Calculated properties

Task: estimate the r2SCAN+rVV10 result for the removal of one surface atom as Si(g) on 14.9 S/nm² adsorbed on the initially bare 4H-SiC (11-20) surface (1.07 nm² cell) (remark: not checked against measurements; a rebuilt layer, which a real surface needn't reach; an upper bound).
Answer: removal energy of the most easily removed site found, with surface species providing any ligands 5.97 eV

Q: What does harmonic transition-state theory on rev-vdW-DF2 give for the reaction HCHO* → CH2* + O* on Rh(111) precovered with 3.0 CH2CHCH2 per nm² (1.01 nm² cell) (remark: this method missed its lab check on clean surfaces' barriers)?
A: The decadic logarithm of the forward rate coefficient in s⁻¹ at 200 °C is 1.9, the decadic logarithm of the forward rate coefficient in s⁻¹ at 300 °C is 3.9, the decadic logarithm of the forward rate coefficient in s⁻¹ at 400 °C is 5.4 and the 300 °C reverse rate constant per site at unit coverages, log10(k/s⁻¹) is 1.1.

Q: What does rev-vdW-DF2 give for atomic O on the Al/Ru-terminated RuAl(110) surface (1.3 O atoms/nm², most stable site)?
A: The Δr_max (host atoms) is 0.22 Å and the host deformation energy is 0.20 eV.

Q: What does r2SCAN+rVV10 give for SiMe3Cl adsorbed on GaAs(100)-(2×2), ending in As-S pairs (coverage 0.78 per nm², intact)?
A: The Q_Bader(adsorbate), net is -0.01 e and the ΔE_vac on adsorption is -0.62 eV.

Task: estimate the r2SCAN+rVV10 result for a monolayer of SnS-type SiGeTe2 whose upper sublayer holds Si and Te and whose lower sublayer holds Ge and Te (uniform polarization reversal at fixed lattice, at the transition state) (remark: not checked against measurements).
Answer: distance from 5-fold coordinated germanium to the nearest tellurium atom 2.68 Å, longest Ge–Te bond length (5-fold coordinated Ge) 3.18 Å, distance from 5-fold coordinated silicon to the nearest tellurium atom 2.62 Å and longest Si–Te bond length (5-fold coordinated Si) 3.24 Å

Task: estimate the transition-state theory with Eckart tunneling on r2SCAN-D4//ωB97X-D3(BJ) (ωB97X-V for some structures) result for the reaction MoBr4(g) + SiHCl3(g) → Mo(SiCl3)Br3(g) + HBr(g) (remark: not checked against measurements).
Answer: log₁₀ of the second-order rate constant (cm³ molecule⁻¹ s⁻¹) in the infinite-pressure limit at 100 °C -32.4, log₁₀ of the second-order rate constant (cm³ molecule⁻¹ s⁻¹) in the infinite-pressure limit at 200 °C -28.6, log₁₀ of the second-order rate constant (cm³ molecule⁻¹ s⁻¹) in the infinite-pressure limit at 300 °C -26.1 and log₁₀ of the second-order rate constant (cm³ molecule⁻¹ s⁻¹) in the infinite-pressure limit at 400 °C -24.3

Task: estimate the r2SCAN meta-GGA result for CoAl (space group Pm-3m) (in hydrostatic tension) (remark: run without spin, though a magnetic state lies lower at the highest stress).
Answer: Co-Al bond length (most elongated bond) at an average linear strain of 10% 2.686 Å, Co-Al bond length (most elongated bond) at an average linear strain of 12% 2.735 Å, Co-Al bond length (most elongated bond) at an average linear strain of 14% 2.784 Å, Co-Al bond length (most elongated bond) at an average linear strain of 16% 2.833 Å, Co-Al bond length (most elongated bond) at an average linear strain of 18% 2.882 Å and Co-Al bond length (most elongated bond) at an average linear strain of 20% 2.930 Å

Q: What does r2SCAN on HSE06 geometries give for Ru at the Ti position (Ru(Ti)) in tetragonal SrTiO3 (space group I4/mcm, #140) (charge +1, spin 3/2, about C1 symmetry, nucleus: Ru with 6 O at 1.90 to 1.96 Å, part of the defect and with the most spin) (remark: not checked against measurements; some of the distortion may be the host's own)?
A: The ¹⁰¹Ru NQCC (eQV_zz/h) is -4.50 MHz.

Task: estimate the r2SCAN+rVV10 result for m-phase (P21/c) ZrO2 containing 6.25 at.% Al on a cation basis and compensating V_O on 1.56% of the O sites, with Al successively filling adjacent cation planes parallel to (001) of the polar phase (stress-free, Zr30Al2O63 cell) (remark: not checked against measurements).
Answer: bulk modulus (Voigt–Reuss–Hill average) 173 GPa and shear modulus (Voigt–Reuss–Hill average) 79 GPa

Q: What does DFT-LDA give for polar orthorhombic (Pca21) Hf0.25Zr0.75O2 with Sr on 3.12% of the cation sites and compensating vacancies on 1.56% of the O sites (stress-free, one quasi-random Zr24Hf7SrO63 cell, uniform polarization reversal with oxygen crossing the cation planes, through Pbcm) (remark: not checked against measurements)?
A: The transition-state energy for polarization switching, relative to the initial polar state is 136.6 meV per formula unit, the E_reversed − E_initial (dopants fixed in place) is 0.2 meV per formula unit and the spontaneous polarisation along c, taken as half the switched charge is 64.7 μC/cm².

Q: What does G0W0@ωB97X-D3(BJ)//ωB97X-D3(BJ) give for gaseous Ru(allyl)I(CO) (name: (allyl)(carbonyl)iodoruthenium) (remark: not checked against measurements)?
A: The negative of the energy of occupied level 1 relative to vacuum, counted from the highest, degenerate levels grouped is 8.5 eV, the negative of the energy of occupied level 2 relative to vacuum, counted from the highest, degenerate levels grouped is 8.6 eV, the negative of the energy of occupied level 3 relative to vacuum, counted from the highest, degenerate levels grouped is 9.0 eV, the negative of the energy of occupied level 4 relative to vacuum, counted from the highest, degenerate levels grouped is 9.6 eV, the negative of the energy of occupied level 5 relative to vacuum, counted from the highest, degenerate levels grouped is 10.2 eV and the negative of the energy of occupied level 6 relative to vacuum, counted from the highest, degenerate levels grouped is 10.7 eV.

Task: estimate the r2SCAN + a Boltzmann size-effect model result for Ni3Sn4 (space group C2/m) (averaged over orientations, single crystal with fully diffuse surfaces) (remark: not checked against measurements; its bulk resistivity comes from a calculation that missed its lab check).
Answer: 295 K resistivity of a square nanowire, 5 nm × 5 nm cross-section 49.2 μΩ cm, 295 K resistivity of a square nanowire, 10 nm × 10 nm cross-section 32.2 μΩ cm, 295 K resistivity of a square nanowire, 20 nm × 20 nm cross-section 23.5 μΩ cm and 295 K resistivity of a square nanowire, 50 nm × 50 nm cross-section 18.4 μΩ cm